Calculated properties

PtN2O2 in R-3m by TASK (remark: doubtful) -> mean electron effective mass 4.34 electron masses
NiAl$_{2}$ in Fm-3m by DFT (PBEsol) -> bulk modulus 121 GPa
Hf2FeN in P63/mmc by DFT (PBEsol) -> density of states within about 0.2 eV of the Fermi level 0.425 states/eV per atom, spin polarisation near the Fermi level -2.03 %, shear modulus (Hill average) 100.3 GPa, Young's modulus (Hill average) 255.6 GPa, elastic constant C11 339.6 GPa, elastic constant C12 118.9 GPa
YGaI in P-3m1 by HSE06+D3(BJ) -> density of states within about 0.2 eV of the Fermi level 0.141 states/eV per atom
Sr$_{2}$LaFe$_{3}$O$_{9}$ in P-3m1, -0.5% (0001) biaxial strain by SevenNet-l3i5 (machine-learned potential) -> volume 11.9 Å³ per atom
Ti$_{7}$Ni$_{6}$ in R-3m by DFT (PBEsol) -> formation energy -0.39 eV per atom
Rb4AuI2Cl in P-1 by DFT (PBEsol) -> formation energy -1.32 eV per atom
MnSe5F in P1 by HSE06 hybrid DFT -> calculated band gap 0.00 eV